{"formula": "HfZrTiTe6", "sg": "P3m1", "xc": "PBE+D3(BJ)", "electronic DOS in a window of about ±0.2 eV centered on the Fermi energy [states/eV per atom]": 0.380}
{"formula": "PdAu7", "sg": "Cmmm", "case": "-3% uniaxial deformation along [100]", "xc": "WC", "electronic DOS in a window of about ±0.2 eV centered on the Fermi energy [states/eV per atom]": 0.319, "tension-positive uniaxial stress [GPa]": -2.087}
{"formula": "corundum-type Ti2O3", "sg": "R-3c", "case": "(10-10) plane strained biaxially by +2%, remaining dimensions unchanged", "xc": "GFN1-xTB (tight binding)", "electronic DOS in a window of about ±0.2 eV centered on the Fermi energy [states/eV per atom]": 1.960, "energy relative to the unstrained structure [meV atom⁻¹]": 8.660, "mean in-plane stress σ∥ (positive = tensile) [GPa]": 5.686}
{"formula": "hcp Tc", "sg": "P63/mmc", "xc": "WC", "electronic DOS in a window of about ±0.2 eV centered on the Fermi energy [states/eV per atom]": 0.981}
{"formula": "NiAs", "sg": "F-43m", "xc": "DFT-PBEsol", "electronic DOS in a window of about ±0.2 eV centered on the Fermi energy [states/eV per atom]": 0.832}
{"formula": "B1-MoN", "xc": "DFT-PBEsol", "electronic DOS in a window of about ±0.2 eV centered on the Fermi energy [states/eV per atom]": 0.801, "average Fermi velocity [10⁵ m/s]": 6.319}
{"formula": "CaCuSnO4", "sg": "I4mm", "case": "at 6 GPa", "xc": "DFT-PBE", "electronic DOS in a window of about ±0.2 eV centered on the Fermi energy [states/eV per atom]": 0.107}
{"formula": "CuZnPCl", "case": "sheet", "xc": "DFT-PBEsol", "electronic DOS in a window of about ±0.2 eV centered on the Fermi energy [states/eV per atom]": 0.954, "spin polarization near the Fermi level [%]": -58.26, "largest single-site spin moment (m_max) [μ_B]": 0.213}
{"formula": "Co2Ni", "sg": "Cm", "case": "+2% uniaxial deformation along [001]", "xc": "DFT-r2SCAN", "electronic DOS in a window of about ±0.2 eV centered on the Fermi energy [states/eV per atom]": 0.829, "spin polarization near the Fermi level [%]": -69.47, "largest single-site spin moment (m_max) [μ_B]": 1.904, "energy relative to the unstrained structure [meV atom⁻¹]": 3.268, "tension-positive uniaxial stress [GPa]": 5.027}
{"formula": "Pt2AgZn", "sg": "Pmmm", "case": "+2% biaxial strain in the (100) plane, other dimensions held", "xc": "optB88-vdW", "electronic DOS in a window of about ±0.2 eV centered on the Fermi energy [states/eV per atom]": 0.362, "average Fermi velocity [10⁵ m/s]": 7.511, "energy relative to the unstrained structure [meV atom⁻¹]": 12.52, "mean in-plane stress σ∥ (positive = tensile) [GPa]": 5.978}
{"formula": "Sr2CrGeO6", "sg": "Fm-3m", "xc": "DFT-PBEsol", "electronic DOS in a window of about ±0.2 eV centered on the Fermi energy [states/eV per atom]": 0.371, "spin polarization near the Fermi level [%]": 100, "largest single-site spin moment (m_max) [μ_B]": 1.907}
{"formula": "EuZn2As2", "sg": "P-3m1", "xc": "DFT-PBE", "remark": "doubtful", "electronic DOS in a window of about ±0.2 eV centered on the Fermi energy [states/eV per atom]": 0.376, "spin polarization near the Fermi level [%]": 85.12}
{"formula": "PtCu", "sg": "Pm-3m", "case": "at 12 GPa", "xc": "DFT-PBE", "electronic DOS in a window of about ±0.2 eV centered on the Fermi energy [states/eV per atom]": 1.028, "average Fermi velocity [10⁵ m/s]": 3.157}
{"formula": "hexagonal NiSb", "case": "-1% uniaxial deformation along [0001]", "xc": "LAK", "electronic DOS in a window of about ±0.2 eV centered on the Fermi energy [states/eV per atom]": 0.473, "average Fermi velocity [10⁵ m/s]": 6.326, "energy relative to the unstrained structure [meV atom⁻¹]": 0.676, "tension-positive uniaxial stress [GPa]": -1.229}
{"formula": "ZrTiGe2Si2", "sg": "C2", "xc": "DFT-r2SCAN", "electronic DOS in a window of about ±0.2 eV centered on the Fermi energy [states/eV per atom]": 0.325}
{"formula": "Co3Cu3Ni2", "sg": "Pmm2", "case": "with the lattice vectors of Co3Pd3Ni2", "xc": "DFT (LDA)", "electronic DOS in a window of about ±0.2 eV centered on the Fermi energy [states/eV per atom]": 1.349, "spin polarization near the Fermi level [%]": -70.69, "largest single-site spin moment (m_max) [μ_B]": 1.656}
{"formula": "Hf3Si2", "sg": "P63/mmc", "xc": "r2SCAN+SOC", "electronic DOS in a window of about ±0.2 eV centered on the Fermi energy [states/eV per atom]": 0.533}
{"formula": "CuZnSe2", "sg": "R3m", "case": "(0001) biaxial strain, ε = +1%", "xc": "DFT-PBE", "electronic DOS in a window of about ±0.2 eV centered on the Fermi energy [states/eV per atom]": 0.541, "average Fermi velocity [10⁵ m/s]": 4.158, "energy relative to the unstrained structure [meV atom⁻¹]": 1.440, "mean in-plane stress σ∥ (positive = tensile) [GPa]": 1.052}
{"formula": "InH2F", "sg": "P4/mmm", "xc": "DFT-PBE", "electronic DOS in a window of about ±0.2 eV centered on the Fermi energy [states/eV per atom]": 0.070, "shear modulus (VRH average) [GPa]": 26.50, "polycrystalline Young's modulus (Hill) [GPa]": 68.23, "C11 [GPa]": 110.9, "C12 [GPa]": 12.83, "C13 [GPa]": 9.43}
{"formula": "IrPtSi2", "sg": "P21/m", "case": "(100) biaxial strain, ε = +1.5%", "xc": "DFT-PBE", "electronic DOS in a window of about ±0.2 eV centered on the Fermi energy [states/eV per atom]": 0.137}
{"formula": "NiAs-type PdSb", "case": "at 1 GPa", "xc": "WC", "electronic DOS in a window of about ±0.2 eV centered on the Fermi energy [states/eV per atom]": 0.457, "average Fermi velocity [10⁵ m/s]": 7.607}
{"formula": "NiWMo2", "sg": "Cmm2", "case": "-1.6% uniaxial deformation along [100]", "xc": "DFT-r2SCAN", "electronic DOS in a window of about ±0.2 eV centered on the Fermi energy [states/eV per atom]": 0.717, "average Fermi velocity [10⁵ m/s]": 4.843}
{"formula": "Gd3AlB", "sg": "Pm-3m", "xc": "revPBE", "electronic DOS in a window of about ±0.2 eV centered on the Fermi energy [states/eV per atom]": 0.993, "spin polarization near the Fermi level [%]": -63.10, "largest single-site spin moment (m_max) [μ_B]": 7.265}
{"formula": "Ir2CoNiSi4", "sg": "Pm", "xc": "RPBE", "remark": "doubtful", "electronic DOS in a window of about ±0.2 eV centered on the Fermi energy [states/eV per atom]": 0.254}